zircon (ZrSiO4), F_{O}-H_{i}, charge +1, spin 1/2, about C1 symmetry, nucleus: Zr with 7 O at 2.12 to 2.49 Å and 1 F at 2.35 Å, with the most spin by PBEsol on HSE06 geometries (remark: this charge is never the stable one) => net spin on the atom (in its Voronoi cell) 0.519 electrons
InP (space group F-43m), ordered alloy with Si on 1 of 8 P sites, neutral In8P7Si cell of symmetry F-43m, in tension along [111], other stresses relaxed by r2SCAN => strain energy (at 15% tensile strain) 151.6 meV/atom, strain energy (at 17.5% tensile strain) 198.2 meV/atom, strain energy (at 18.8% tensile strain) 221.5 meV/atom, strain energy (at 20% tensile strain) 243.2 meV/atom
hydroxyl-covered anatase TiO2(001) with a terminal OH density of 4.7 × 10¹⁴ cm⁻², F atom (bonded to Hf) of intact adsorbed HfF4, adsorption density 0.78 nm⁻² by r2SCAN+rVV10 (remark: the real surface's full reconstruction is left out) => bond length F-Hf 1.90 Å, height above the adsorbate-free surface's top heavy atom 2.0 Å
amorphous oxide of In and Zn in the atomic ratio 1:2, O atom (neighbours Zn at 1.99 Å (which has 4 O), Zn at 2.01 Å (4 O), Zn at 2.01 Å (4 O), In at 2.08 Å (4 O); 2.63 Å from the defect) at an O vacancy (charge 0; the missing O was bonded to 2 In and 1 Zn; nearest metals In at 1.6 Å, Zn at 1.6 Å, In at 2.1 Å, Zn at 2.9 Å and Zn at 3.2 Å), spectral broadening 1 eV, measured ZnO peak used as the energy calibration standard by r2SCAN with half a core hole (remark: such values missed their lab check; a learned potential made the glass) => onset of the O K-edge absorption (where the cross-section reaches 0.25 Mb) 530.79 eV, centroid of the O K-edge absorption (over 528 to 548 eV) 538.65 eV, peak energy of the O K-edge absorption (the only peak) 537.3 eV
CH2CH2I adsorbed on Ru(0001) precovered with 2.5 acac per nm², 1.59 nm² cell, acac: acetylacetonate by r2SCAN+rVV10//rev-vdW-DF2 (remark: the same calculation in rev-vdW-DF2 missed its lab check on clean surfaces; an adsorbed state may be short-lived) => formation energy (against CH4(g), HI(g) and H2(g)) 1.38 eV
gold (space group Fm-3m, no. 225), F in an interstitial site at the intrinsic (111) stacking fault, with respect to its lowest-energy site in the bulk by r2SCAN (VASP) (remark: not checked against measurements) => site energy (0.0 Å from the fault's middle, beside 6 Au) -0.020 eV, site energy (0.7 Å from the fault's middle, beside 4 Au) 0.031 eV, site energy (3.0 Å from the fault's middle, beside 4 Au) 0.001 eV, site energy (4.2 Å from the fault's middle, beside 4 Au) 0.002 eV, site energy (11.9 Å from the fault's middle, beside 6 Au) 0.281 eV
the third transition state in the aqueous cleavage of the Si-Si bond of SiHF2-SiH3 (a cluster model of silicon) by F⁻ with NH4⁺, 3 further explicit waters, etchant at 1 mol/L, its parts already together, associative path; at this point: 2 H transfers by B3LYP-D4/C-PCM => Si-Si distance (bond to the leaving group) 5.961 Å, magnitude of the imaginary frequency 638 cm-1
the aqueous reaction SiF3(SiH2PH2) + H2O → SiF3(OH) + SiH3(PH2), undissociated molecules at 1 mol/L in pure water, no explicit solvent by LC-ωPBE-D3(BJ)/SMD//B3LYP-D4 (remark: checked against only a few measurements) => Gibbs energy of reaction at 25 °C -105.0 kJ/mol
zinc-blende SiGe (space group F-43m), vacancy of Ge next to interstitial O, an ordered alloy, net spin 1 μB at charge -1 and 0 μB at charge -2 by HSE06 (remark: the same atoms are lower as another defect; such values missed their lab check) => emission width at 0 K (hole capture at charge -2) 0.11 eV
GaN(10-10) passivated with a single NH2 on every outermost Ga and a single H on every outermost N, etch step *Ga + *NH + HF(g) + H2O(g) → *Ga-F + *NH-H + H2O(g) (HF splitting its H-F bond over Ga and NH, with H2O as the proton's relay), cell area 0.99 nm² by rev-vdW-DF2//r2SCAN+rVV10 (remark: not checked against measurements; a better way to the gas may need less; a lower path may exist) => overall barrier (largest rise from any state to a later one, desorption included) 3.05 eV
Y,P-codoped polar orthorhombic Hf0.5Zr0.5O2 (Pca2₁) with 6.25% Y and 6.25% P on the cation sites, stress-free, one Hf14Zr14Y2P2O64 SQS, homogeneous ferroelectric reversal, oxygen shifting across the cation planes via the Pbcm phase by HSE06 on r2SCAN+rVV10 geometries (remark: not checked against measurements) => switching barrier 182.0 meV per formula unit
4H-silicon carbide (space group P63mc, no. 186), P_{C}-P_{Si}, hk pair with h on the C sublattice and k on the Si sublattice, net magnetic moment 1 μB when the charge is +1 and 0 μB when it is 0 by r2SCAN (remark: one charge is never the lowest (negative U); this method missed its lab check) => transition level above valence band (+1/0) 2.09 eV, transition level below conduction band (+1/0) 0.52 eV
gas-phase dissociation TePhCl⁺ → TePh + Cl⁺ by ωB97M-V//ωB97X-D3(BJ) (remark: not checked against measurements) => dissociation energy at 0 K 7.60 eV
AlClF* → AlF* + Cl* step on Al-terminated D0₂₃-ZrAl3(110) by rev-vdW-DF2 (remark: this method puts whole depositions too far uphill) => reaction energy (each species adsorbed separately) 0.23 eV
amorphous oxide of Ga and Zn in the atomic ratio 5:1, Zn atom (bonded to 5 O; 3.79 Å from the defect) at an O vacancy holding one H (charge -1; as H on metal; the missing O was bonded to 3 Ga; nearest metals Ga at 1.6 Å, Ga at 1.7 Å, Ga at 2.1 Å, Ga at 3.2 Å and Ga at 3.6 Å) by r2SCAN (remark: such values missed their lab check; a learned potential made the glass; metals trap two of the electrons) => quadrupole coupling C_Q of ⁶⁷Zn -9.9 MHz, field-gradient asymmetry η 0.29
SiFN(CH3)2 on the Si-terminated (110) surface of Mo5Si3 by r2SCAN+rVV10//rev-vdW-DF2 (remark: the same calculation in rev-vdW-DF2 missed its lab check) => formation energy (against CH4(g), NH3(g), SiH4(g), HF(g) and H2(g)) -0.74 eV